Calculated properties

In3RhZr12 in P4/mmm was studied in DFT-r2SCAN, where its ρλ product along the least favorable axis equals 32.4 ×10⁻¹⁶ Ω m².

CuRu2(P2O7)2 in P-1 was studied in DFT-r2SCAN, where its ρλ product along the least favorable axis equals 418 ×10⁻¹⁶ Ω m² and its charge-current spin polarization Pj equals -100 %.

AgC2La2 in C2/c was studied in DFT-r2SCAN, where its ρλ product along the least favorable axis equals 48.5 ×10⁻¹⁶ Ω m².

Within DFT-r2SCAN, CrFeNb in Amm2 is found to have a ρλ product along the least favorable axis of 23.9 ×10⁻¹⁶ Ω m² and a charge-current spin polarization Pj of -1 %.

Pd2Y3Zn in P-3m1 was studied in DFT-r2SCAN, where its ρλ product along the least favorable axis equals 17.8 ×10⁻¹⁶ Ω m².

Within DFT-r2SCAN, YPd4CuAl2 in R-3m is found to have a ρλ product along the least favorable axis of 14.2 ×10⁻¹⁶ Ω m².

Within DFT-r2SCAN, HfLa3N4 in Pmn2_1 is found to have a ρλ product along the least favorable axis of 148 ×10⁻¹⁶ Ω m² and a charge-current spin polarization Pj of 19 %.

Within DFT-r2SCAN, CeCo4B4-type B4HoRh4 is found to have a ρλ product along the least favorable axis of 16.4 ×10⁻¹⁶ Ω m².

Within DFT-r2SCAN, Ag4Mg2Zn in Cmmm is found to have a ρλ product along the least favorable axis of 14.5 ×10⁻¹⁶ Ω m².

Within DFT-r2SCAN, InY4 in C2/m is found to have a ρλ product along the least favorable axis of 52.1 ×10⁻¹⁶ Ω m² and a charge-current spin polarization Pj of 38 %.

Within DFT-r2SCAN, Pd8As2Se in C2/m is found to have a ρλ product along the least favorable axis of 22.0 ×10⁻¹⁶ Ω m².

Within DFT-r2SCAN, CuNi2Pt3 in P4/mmm is found to have a ρλ product along the least favorable axis of 9.72 ×10⁻¹⁶ Ω m² and a charge-current spin polarization Pj of 36 %.

Co3InSnS2 in R-3m was studied in DFT-r2SCAN, where its ρλ product along the least favorable axis equals 169 ×10⁻¹⁶ Ω m².

MgGa6Sn2 in C2/m was studied in DFT-r2SCAN, where its ρλ product along the least favorable axis equals 11.3 ×10⁻¹⁶ Ω m².

Ge2NSc2Ti2 in I4/mmm was studied in DFT-r2SCAN, where its ρλ product along the least favorable axis equals 21.3 ×10⁻¹⁶ Ω m².

Mg2Na5Tl4 in P2/m was studied in DFT-r2SCAN, where its ρλ product along the least favorable axis equals 38.3 ×10⁻¹⁶ Ω m².

Within DFT-r2SCAN, BiC2Hf4Sn in P-6m2 is found to have a ρλ product along the least favorable axis of 56.9 ×10⁻¹⁶ Ω m².

Sc5Mg2Pd2In in P4/mbm was studied in DFT-r2SCAN, where its ρλ product along the least favorable axis equals 32.4 ×10⁻¹⁶ Ω m².

CuIrRh2 in P4/mmm was studied in DFT-r2SCAN, where its ρλ product along the least favorable axis equals 9.41 ×10⁻¹⁶ Ω m².

Within DFT-r2SCAN, LaRhIr2Al4 in R-3m is found to have a ρλ product along the least favorable axis of 58.3 ×10⁻¹⁶ Ω m².

NbS6V2 in C2/m was studied in r2SCAN+rVV10, where its ρλ product along the least favorable axis equals 196 ×10⁻¹⁶ Ω m² and its charge-current spin polarization Pj equals -23 %.

In3Rh2 in Immm was studied in DFT-r2SCAN, where its ρλ product along the least favorable axis equals 19.7 ×10⁻¹⁶ Ω m².

IrRhSr6 in C2/m was studied in r2SCAN+rVV10, where its ρλ product along the least favorable axis equals 42.1 ×10⁻¹⁶ Ω m².

Within DFT-r2SCAN, MoRhTa2 in P4/mmm is found to have a ρλ product along the least favorable axis of 11.2 ×10⁻¹⁶ Ω m².